formula  symmetry  case  method  remark  result
NbRh3In2  P4/mmm  -  r2SCAN  -  theoretical density 10.78 g/cm3; mean nearest-neighbour (NN) spacing 2.769 angstrom; unit cell dimension a 3.009 angstrom; c lattice constant 10.74 angstrom; mean bond length between the In site and its 8 nearest neighbours 2.787 angstrom
BaSrScSbO6  Cm  -  HSE06  doubtful: the cell and its end members may not have kept one structure  Sr2ScSbO6–Ba2ScSbO6 mixing energy (C2/m endmembers as reference) 10.85 meV per atom
Ba2RuBO6  Fm-3m  -  PBEsol+DMFT  not the ground state  computed band gap 0.81 eV
CsKPdGe2  P-6m2  -  PBEsol  -  computed direct gap Eg,dir 0.377 eV
SnPtS2Se2  C2  -  PET-OMAD-S (machine-learned potential)  -  formation energy from the elements -0.18 eV per atom
K2TeS3 (potassium thiotellurite)  Cc  -  r2SCAN  -  harmonic average of the effective mass of holes over crystal directions 3.970 m₀; modulus of rigidity (Hill average) 8.69 GPa; Hill-averaged Young's modulus 21.94 GPa; Voigt-Reuss-Hill Poisson ratio ν_VRH 0.262; longitudinal sound speed in the polycrystalline material 3.190 km/s
MgYAuCu  F-43m  -  PBEsol  doubtful: two programs disagree under PBEsol  resistivity ρ at 300 K 24.6 μΩ·cm
Rb2TaNbO6  R3m  -  PBEsol  doubtful  harmonic average of the effective mass of holes over crystal directions 1.698 m₀
CaPbTe2  P4/mmm  -  PET-MAD-S 1.6 (machine-learned potential)  -  formation energy from the elements -1.21 eV per atom
Nb2O5 (niobium(V) oxide)  Pmmn  -  MACE-MPA-0+D3(BJ) (machine-learned potential)  -  highest Γ-point phonon frequency of the simulation cell 946.0 cm^-1
LaGaSe2  P21  +3% biaxial strain in the (001) plane  r2SCAN  -  E_strained − E_unstrained 16.23 meV per atom; average in-plane stress (tensile positive) 3.264 GPa
Cu2HgI4 (copper mercury iodide)  P-42m  -  LDA  doubtful  electron band mass 0.21 m₀
Sn3TeSe5  R3  -0.75% biaxial strain in the (0001) plane  LDA  without LO-TO splitting  ω_max(Γ) 238 cm^-1
TiNb2TaC4  Pmmm  -  PBEsol  -  elastic-constant Debye temperature TD 742.0 K
TiMoS3Se  P3m1  -  r²SCAN+D3(BJ)  -  formation energy from the elements -1.16 eV per atom
ZnP2Te  R3m  -  r²SCAN+D3(BJ)  -  computed direct gap Eg,dir 0.493 eV